Simulation summary

1. Ti7PtAg4 (C2/m): DFT (PBEsol) calculated band gap 0.00 eV
2. Hf3Te2 (I4/mmm), S substituting for Te, 25% S: SOGGA11 density of states within about 0.4 eV of the Fermi level 0.482 states/eV per atom
3. CsCuF3 (I4/mcm), neutral copper vacancy, 30-atom cell, μi = μi(pure element): DFT-LDA (remark: doubtful: it includes the strain energy of another functional's geometry) formation energy 1.88 eV
4. RbSb (P2_1/c), (010) surface plane, film thickness 17.9 Å: HSE06 hybrid DFT work function 3.02 eV
5. Ti8Fe6IrRh (I4/mmm): PBEsol+DMFT largest lasting moment of a d shell in the paramagnet 0.387 μB, largest instantaneous moment of a d shell 1.726 μB, mass enhancement of the quasiparticles 1.428
6. Ag2BiSbF8 (I4/mmm): WC mean electron effective mass 0.47 electron masses
7. PtCo2RuAl4 (I4/mmm): PET-OMat-S (machine-learned potential) elastic Debye temperature 460.7 K
8. Hf4Co7Ge6 (Im-3m), tungsten atom occupying a cobalt lattice site (6-fold site), substitution level 1/14: MS0 density of states within about 0.4 eV of the Fermi level 0.453 states/eV per atom